gas-phase reaction [SnMe2]2 → 2 SnMe2 by PBE0-D3(BJ) => ΔH_diss at 298 K 129.0 kJ mol⁻¹, molar reaction entropy Δ_rS_m at 298 K and 1 bar 157 J/(mol K)
the gas-phase reaction [CuMe]2 → 2 CuMe by ωB97M(2)//PBE0-D3(BJ) (remark: not checked against measurements) => ΔH_diss at 298 K 128.1 kJ mol⁻¹
gas-phase reaction [NbI5]2 → 2 NbI5 by PBE0-D3(BJ) (remark: not checked against measurements) => ΔH_diss at 298 K 74.3 kJ mol⁻¹, molar reaction entropy Δ_rS_m at 298 K and 1 bar 205 J/(mol K)
gas-phase reaction [Ge(NH2)2]2 → 2 Ge(NH2)2 by ωB97M-V//PBE0-D3(BJ) (remark: not checked against measurements) => ΔH_diss at 298 K 73.8 kJ mol⁻¹, ΔG_rxn at 298 K and 1 bar 19 kJ mol⁻¹, ΔG_rxn at 500 K and 1 bar -20 kJ mol⁻¹, ΔG_rxn at 700 K and 1 bar -58 kJ mol⁻¹
gas-phase reaction [Pb(NEtMe)2]2 → 2 Pb(NEtMe)2 by r2SCAN-D4//PBE0-D3(BJ) (remark: not checked against measurements) => ΔH_diss at 298 K 129.6 kJ mol⁻¹
gas-phase reaction [ZnCl(OiPr)]2 → 2 ZnCl(OiPr) by ωB97M(2)//PBE0-D3(BJ) (remark: not checked against measurements) => ΔH_diss at 298 K 193.1 kJ mol⁻¹
gas-phase reaction [VF4]2 → 2 VF4 by r2SCAN-D4//PBE0-D3(BJ) (remark: not checked against measurements; a ground state's spin is unsure) => ΔH_diss at 298 K 52.1 kJ mol⁻¹
gas-phase reaction [Zr(OEt)4]2 → 2 Zr(OEt)4 by ωB97M(2)//PBE0-D3(BJ) (remark: not checked against measurements) => ΔH_diss at 298 K 158.1 kJ mol⁻¹
gas-phase reaction [Ga(NHMe)3]2 → 2 Ga(NHMe)3 by PBE0-D3(BJ) (remark: not checked against measurements) => ΔH_diss at 298 K 165.6 kJ mol⁻¹, molar reaction entropy Δ_rS_m at 298 K and 1 bar 225 J/(mol K)
the gas-phase reaction [Ga(NEt2)]2 → 2 Ga(NEt2) by r2SCAN-D4//PBE0-D3(BJ) (remark: not checked against measurements) => ΔH_diss at 298 K 78.1 kJ mol⁻¹
the gas-phase reaction [InCl3]2 → 2 InCl3 by PBE0-D3(BJ) => ΔH_diss at 298 K 121.0 kJ mol⁻¹, molar reaction entropy Δ_rS_m at 298 K and 1 bar 167 J/(mol K)
gas-phase reaction Ti2F8 → 2 TiF4 by RPBE//PBE0-D3(BJ) (remark: not checked against measurements) => heat of dissociation at 298 K -22.9 kJ mol⁻¹